formula, symmetry, system, expt., theory, remark, magnetization M [μB/atom]
Ni7Si, Fm-3m, -, -, AM05, -, 0.33
Rb3FeH6, "Fm-3m, no. 225", -, -, BLYP, -, 0.10
FeRh2S4, P-1, on the lattice of FeRh2Se4, -, DFT (PBEsol), -, 0.00
SrV10O15, Cmce, "+3% uniaxial strain along [010], other dimensions held", -, r2SCAN meta-GGA, -, 0.54
La4MoSbSe2, P2/m, -, -, DFT (PBEsol), -, 0.13
MnCo2Ni, I-4m2, -, -, HSE12, -, 2.00
ZnMoF6, "P4/mmm, no. 123", "P4/mmm ordering, 67% unlike pairs", -, HSE06 hybrid DFT, -, 0.25
Cs2NaFeI6, "P-3m1, no. 164", -, -, LAK, -, 0.50
HgIrF6, "R-3, no. 148", -, -, PBEsol+SOC, "doubtful: the run may have ended in a false, metastable or unconverged electronic or spin state", 0.00
Co4Al3Ge, "Pmmm, no. 47", uniaxially strained by -1% along [001], -, DFT-LDA, -, 0.00
Hf5Cr2N3, "R-3m, no. 166", -, -, r2SCAN meta-GGA, -, 0.51
NiNO2F6, "Cmmm, no. 65", -, -, rev-vdW-DF2, -, 0.10
Fe3GeO4, I-42m, -, -, DFT-LDA, not the ground state, 1.50
LaFeC2, "Cc, no. 9", -, -, r²SCAN+rVV10, -, 0.29
RbCrSe2, R-3m, spins 90° spiral, -, HSE06 hybrid DFT, -, 0.00
IrNi5, "P-62m, no. 189", -0.75% equibiaxial strain in (0001), -, r2SCAN meta-GGA, -, 0.76
LaCuSb2O7Cl, "P4/mmm, no. 123", at 12 gigapascals, -, MS0, "doubtful: the run may have ended in a false, metastable or unconverged electronic or spin state", 0.00
VPtS3Se, P3m1, spins ferromagnetic, -, r²SCAN+D3(BJ), -, 0.17
CoPd4In3, "P2/m, no. 10", -, -, HSE06 hybrid DFT, -, 0.00
VFeCoGa, "P4_2/mmc, no. 131", -, -, DFT (PBEsol), -, 0.24
BaLaFeTaO6, "I-4, no. 82", uniaxially strained by -0.8% along [100], -, r2SCAN meta-GGA, -, 0.40
Y2CoAgO6, "R-3, no. 148", lattice fixed to that of Y2CoCuO6, -, BEEF-vdW, -, 0.20
NdS3, Cmcm, at 2 GPa, -, rev-vdW-DF2, -, 0.72
Ni3Fe, "Pmmn, no. 59", -2% equibiaxial strain in (001), "unstrained Ni3Fe (Cu3Au type, Pm-3m): saturation moment per atom = 1.2 μB (0 K, ordered state)", r2SCAN meta-GGA, -, 1.25
Y2Co2In, "P4/mbm, no. 127", -, -, HSE06 hybrid DFT, doubtful, 0.41
FeSe, "P6_3/mmc, no. 194", -, -, DFT (PBEsol), -, 1.05
MnFeGe2, "P4/mmm, no. 123", "P4/mmm ordering, 67% unlike pairs", -, DFT (PBEsol), -, 0.16
Hf2Co3NiSi4, P-4m2, -, -, DFT-LDA, -, 0.00
HfFePd6, "P4/mmm, no. 123", lattice fixed to that of HfTiPd6, -, HSE03, -, 0.56
Mn2Au4Pd3, "C2/m, no. 12", -, -, HSE06 hybrid DFT, not the ground state, 1.04
Sr2Fe2O5, "Pbcm, no. 57", "uniaxial [010] strain of +1.6%, laterally clamped", -, r2SCAN meta-GGA, -, 1.06
Fe5Pt2PdNi2, "P4/mmm, no. 123", +2.4% equibiaxial strain in (100), -, BLYP, -, 1.63